Computed values

barium magnesium fluoride (010) (Cmc2<sub>1</sub>) on top of tin dioxide (100) (P4<sub>2</sub>/mnm); r²SCAN+rVV10 with HSE06 band edges; hole barrier from the film into the substrate: -1.78 eV; electron barrier from the substrate into the film: 4.84 eV
Ca<sub>3</sub>AsN(100) (Pnma) on top of InGaP<sub>2</sub>(100) (P-4m2) [zincblende (110)]; r²SCAN+rVV10 with HSE06 band edges; hole barrier from the film into the substrate: -0.183 eV; electron barrier from the substrate into the film: -0.333 eV
zirconium dichloride (0001) (R3m) on top of silver sulfate (001) (Fddd); r²SCAN+rVV10 with HSE06 band edges; hole barrier from the film into the substrate: 2.25 eV; electron barrier from the substrate into the film: 0.454 eV
calcium dialuminate (110) (C2/c) on top of potassium fluoride (100) (Fm-3m); r²SCAN+rVV10 with HSE06 band edges; hole barrier from the film into the substrate: 2.77 eV; electron barrier from the substrate into the film: 0.254 eV
aluminum antimonide (110) (F-43m) on top of niobium iron antimonide (110) (F-43m); r²SCAN+rVV10 with HSE06 band edges; hole barrier from the film into the substrate: -0.351 eV; electron barrier from the substrate into the film: -0.0523 eV
magnesium indium sulfide (100) (Fd-3m) on top of silicon(100) (Fd-3m); r²SCAN+rVV10 with HSE06 band edges; hole barrier from the film into the substrate: -1.40 eV; electron barrier from the substrate into the film: 0.206 eV
copper gallium oxide (01-12) (R-3m) on top of gallium oxide (100) (C2/m), coincidence cell 2; r²SCAN+rVV10 with HSE06 band edges; hole barrier from the film into the substrate: 2.60 eV; electron barrier from the substrate into the film: 0.870 eV
P63/mmc WS2(0001) on F-43m VFeSb(110); r²SCAN+rVV10 with HSE06 band edges; hole barrier from the film into the substrate: 0.00271 eV; electron barrier from the substrate into the film: 0.0618 eV
Ba<sub>3</sub>As<sub>14</sub>(010) (P2<sub>1</sub>/c) on top of barium magnesium fluoride (010) (Cmc2<sub>1</sub>); r²SCAN+rVV10 with HSE06 band edges; hole barrier from the film into the substrate: 6.17 eV; electron barrier from the substrate into the film: -1.54 eV
P-421m BaSe3(001) on Ia-3 Lu2O3(100); r²SCAN+rVV10 with HSE06 band edges; hole barrier from the film into the substrate: 2.02 eV; electron barrier from the substrate into the film: -1.84 eV
boron nitride (0001) (P6<sub>3</sub>/mmc) on top of chromium(III) chloride (0001) (R-3); r²SCAN+rVV10 with HSE06 band edges; hole barrier from the film into the substrate: 1.26 eV; electron barrier from the substrate into the film: 2.86 eV
P-62m SrAs(10-10) on I41/a SrZnF4(101); r²SCAN+rVV10 with HSE06 band edges; hole barrier from the film into the substrate: 5.68 eV; electron barrier from the substrate into the film: -1.40 eV
potassium trisulfide (010) (Cmc2<sub>1</sub>) on top of magnesium sulfide (100) (Fm-3m); r²SCAN+rVV10 with HSE06 band edges; hole barrier from the film into the substrate: 0.288 eV; electron barrier from the substrate into the film: -1.18 eV
R-3c Al2O3(11-23) on P42/mbc SeO2(100); r²SCAN+rVV10 with HSE06 band edges; hole barrier from the film into the substrate: 3.01 eV; electron barrier from the substrate into the film: 6.19 eV
Fm-3m HoN(100) on F-43m GaAs(100), fit 2; r²SCAN+rVV10 with HSE06 band edges (remark: 4f levels left out); hole barrier from the film into the substrate: -1.22 eV; electron barrier from the substrate into the film: -1.69 eV
magnesium hydride (101) (P4<sub>2</sub>/mnm) on top of Ca<sub>3</sub>VN<sub>3</sub>(001) (Cmcm); r²SCAN+rVV10 with HSE06 band edges; hole barrier from the film into the substrate: -2.39 eV; electron barrier from the substrate into the film: 0.587 eV
Immm CsS(101) on F-43m InAs(110); r²SCAN+rVV10 with HSE06 band edges; hole barrier from the film into the substrate: -1.60 eV; electron barrier from the substrate into the film: 0.813 eV
HgCdTe<sub>2</sub>(100) (P-4m2) [zincblende (110)] on top of InGaAs<sub>2</sub>(112) (P-4m2) [zincblende (110)]; r²SCAN+rVV10 with HSE06 band edges; hole barrier from the film into the substrate: -0.123 eV; electron barrier from the substrate into the film: -0.249 eV
Fm-3m CsF(100) on Fm-3m PbSe(100), fit 2; r²SCAN+rVV10 with HSE06 band edges; hole barrier from the film into the substrate: -4.47 eV; electron barrier from the substrate into the film: 2.56 eV
I-42m Cu2HgGeS4(110) on F-43m CdSe(110); r²SCAN+rVV10 with HSE06 band edges; hole barrier from the film into the substrate: 0.478 eV; electron barrier from the substrate into the film: 0.171 eV
hafnium triselenide (10-1) (P2<sub>1</sub>/m) on top of indium fluoride (10-14) (R-3c); r²SCAN+rVV10 with HSE06 band edges; hole barrier from the film into the substrate: 5.30 eV; electron barrier from the substrate into the film: -0.307 eV
lithium niobate (11-20) (R3c) on top of titanium dioxide (100) (P4<sub>2</sub>/mnm); r²SCAN+rVV10 with HSE06 band edges; hole barrier from the film into the substrate: -1.04 eV; electron barrier from the substrate into the film: 0.620 eV
SrZnF<sub>4</sub>(112) (I4<sub>1</sub>/a) on top of RbLuO<sub>2</sub>(10-14) (R-3m); r²SCAN+rVV10 with HSE06 band edges; hole barrier from the film into the substrate: -5.04 eV; electron barrier from the substrate into the film: -2.55 eV
magnesium sulfide (100) (Fm-3m) on top of 4H silicon carbide (11-20); r²SCAN+rVV10 with HSE06 band edges; hole barrier from the film into the substrate: -1.50 eV; electron barrier from the substrate into the film: -0.810 eV